DFT results

CuC10N2H6Br6 (space group P-1) by r²SCAN+rVV10 → computed minimum direct band gap 1.80 eV